Calculated properties

We ran SevenNet-l3i5+D3(BJ) (machine-learned potential) on triclinic Si11GeN16 (P1, no. 1) (uniaxial strain ∥ [001]: +1%) and found that its energy relative to the unstrained cell is 1.060 meV/atom and its uniaxial stress, positive in tension is 3.174 GPa.